Computed values

| crystal | space group | case | functional | remark | result |
|---|---|---|---|---|---|
| a-InZnO (In:Zn = 1:5) | - | In atom (bonded to 6 O; to 5 O without the defect; 3.56 Å from the defect) at an O vacancy holding two H (charge 0; as two H on metals; the missing O was bonded to 1 In and 3 Zn; nearest metals Zn at 2.0 Å, Zn at 2.1 Å, In at 2.4 Å, Zn at 2.6 Å and Zn at 2.6 Å) | LAK on r2SCAN geometries | such values missed their lab check, which had only other elements; a learned potential made the glass | C_Q (e²qQ/h) of ¹¹⁵In 220 MHz |
| pristine monoclinic ZrO2(-111) | - | surface O atom (bonded to 2 Zr; level with the surface's top heavy atom; one of 3 alike) | PBEsol ΔSCF on r2SCAN+rVV10 geometries | its lab check passed, but had no case like this | E_B(O 1s) (E_vac = 0, calibrated to one experimental line) 534.43 eV; O 1s BE shift from the substrate signal -0.90 eV |
| GaAs | F-43m | pure shear stress on the (110) plane in the [1-10] direction | DFT (r2SCAN) | - | energy increase ΔE relative to the unsheared crystal at 42% shear strain 327.1 meV per atom; energy increase ΔE relative to the unsheared crystal at 45.5% shear strain 368.7 meV per atom; energy increase ΔE relative to the unsheared crystal at 49% shear strain 410.6 meV per atom; energy increase ΔE relative to the unsheared crystal at 52.5% shear strain 451.8 meV per atom |
| 4H-SiC | P63mc | point defect Si_i, 4H polytype, charge +4, atom: C with 5 Si at 1.83 to 2.02 Å, 1.8 Å from the defect | PBEsol ΔSCF on r2SCAN geometries | such values missed their lab check | C 1s binding energy shift with respect to the corresponding site in the pristine bulk 2.86 eV; ΔE_B(C 1s) relative to the perfect-crystal C site average 2.84 eV |
| layered hexagonal (held flat) AlN with Gd on 8.33% of the cation sites | - | clamped to the wurtzite phase's (0001) plane at +1% biaxial strain, one quasi-random Al44Gd4N48 cell | r2SCAN+rVV10 | not checked against measurements | energy relative to the wurtzite film 354.1 meV per formula unit |
| HF on a suspended single layer of MoSe2 | - | adsorbed without dissociation, 0.66/nm² | ωB97M-V//r2SCAN+rVV10 | not checked against measurements | adsorption energy, negative when adsorption is favourable -0.13 eV |
| rock salt Al0.67Sc0.33N with Be on 6.25% of the cation sites and compensating vacancies on 2.08% of the N sites | - | stress-free, one quasi-random Al29Sc16Be3N47 cell | HSE06 on r2SCAN+rVV10 geometries | not checked against measurements | valence band offset relative to the wurtzite phase (anion-aligned) 1.00 eV; ΔCBM vs. wurtzite, anion alignment 0.24 eV |
| bcc Mo(110) / 4 atomic planes of Mo2N (fcc metal with ordered N in half of its octahedral holes)(001) / bcc Mo(110) junction | - | stack listed bottom to top, 8:3:8 surface unit cells, maximum strain 3.2%, twist between close-packed rows of successive crystals 8° then 8° | PBEsol + Landauer transport | the same calculation in r2SCAN missed its lab check on sharp joins of pure metals; an idealized interface; a layer is distorted or partly rebuilt; a lower structure may exist | resistance-area product 2.15 fΩ m²; mean probability of electron backscattering at the interface 72.2 %; Landauer–Büttiker conductance per unit area 0.3358 ×10¹⁵ S/m² |
| zincblende GaP | F-43m | point defect As_Ga, q = +2, no scattering by free electrons or holes | PBEsol (partly with r2SCAN force constants) + T-matrix and Boltzmann transport | the same calculation in r2SCAN missed its lab check on dopants that give free carriers; the defect's scattering is probably a little low | critical defect density n_c for a 10% loss of lattice thermal conductivity (LTC) at 300 K 3e+19 cm^-3; critical defect density n_c for a 50% loss of lattice thermal conductivity (LTC) at 300 K 5e+20 cm^-3 |
| bare Mo(110) | - | C atom (bonded to 3 H and C; one of 2 alike) of intact adsorbed SiMe3(NEt2), coverage 0.89 per nm² | r2SCAN ΔSCF on r2SCAN+rVV10 geometries | not checked against measurements; the hole is probably overscreened in this small cell; a charge-transfer final state, so the main line may lie higher | core-level C 1s binding-energy shift (relative to C bonded to 3 H and C in gaseous SiMe3(NEt2), after adding the adsorbate-free surface's work function) -0.03 eV; final-state (screening) part of the C 1s shift (relative to C bonded to 3 H and C in gaseous SiMe3(NEt2), after adding the adsorbate-free surface's work function) -1.81 eV |
| dried non-crystalline SiO2 with strained, surface-exposed Si and free OH at an areal density of 1.4 nm⁻² | - | O atom (in C7H6O; bonded to C, and to Si of the surface) of reacted benzaldehyde (inserted into a surface Si-O bond), 0.69 nm⁻² coverage | r2SCAN ΔSCF on r2SCAN+rVV10 geometries | its lab check passed, but had no case like this; one small patch, and a learned potential made the glass; the surface is metastable, as it has a lower form; other products may be lower | oxygen 1s ionisation energy referred to the adsorbate-free surface's vacuum level after calibration against a single measured line 537.97 eV; O 1s BE shift from the substrate signal -0.20 eV; initial-state O 1s chemical shift referenced to the substrate signal -0.20 eV; final-state contribution to the O 1s core-level shift relative to the substrate peak 0.00 eV |
| the gas-phase dissociative electron attachment e⁻ + Al(iPr)Cl → Al(iPr) + Cl⁻ | - | - | B2GP-PLYP-D3(BJ)//ωB97X-D3(BJ) | not checked against measurements | reaction threshold energy from thermochemistry at 0 K 0.18 eV |
| bixbyite In2O3 | Ia-3 | point defect Mn_In, charge 0, spin 2, on the In site with 6 O at a mean 2.19 Å, about C2 symmetry, nucleus: In with 6 O at 2.10 to 2.23 Å, 3.87 Å from the atom with the most spin, mean of 2 alike | hybrid DFT (HSE06) | - | Voronoi spin population of the atom 0.002 electrons; l = 0 projected spin population in the atom's PAW sphere 0.001 electrons; p-orbital spin population in the atom's PAW sphere 0.001 electrons |
| the gas-phase dissociative ionization e⁻ + IrH(CO)2 → IrH(CO)⁺ + CO + 2 e⁻ | - | - | CCSD(T)//ωB97X-D3(BJ) | not checked against measurements | reaction threshold energy from thermochemistry at 0 K 10.35 eV |
| NO adsorbed on Si-terminated Mo3Si(110) | - | - | optB88-vdW//rev-vdW-DF2 | the same calculation in rev-vdW-DF2 missed its lab check on binding energies | ΔG of adsorption at 200 °C and a pressure of 10 Pa, harmonic adsorbate model -1.12 eV; ΔG of adsorption at 300 °C and a pressure of 10 Pa, harmonic adsorbate model -0.89 eV; ΔG of adsorption at 400 °C and a pressure of 10 Pa, harmonic adsorbate model -0.65 eV |
| bare Cu(111) | - | reaction HfCp(NMe2)3 → C11H22HfN3* + H* (by C-H scission; HfCp(NMe2)3 = (cyclopentadienyl)tris(dimethylamido)hafnium) at a full inhibitor layer of 1-octanethiol (bound by OctSH → C8H17S* + ½ H2; 6.1 per nm²), less one molecule per cell,, 1.48 nm² cell, gas at 10 Pa | transition-state theory on optB88-vdW//r2SCAN+rVV10 | not checked against measurements; a lower path may exist; a surface atom is drawn up, over an unknown barrier; from a constrained structure, not a true saddle; with estimated vibrations | Arrhenius activation energy for reaction from the adsorbed state (250 °C) 5.35 eV; log10 of the rate constant from the adsorbed state in s⁻¹ at 250 °C -38.8; log10 γ (γ = reaction probability per collision) at 250 °C -51.2 |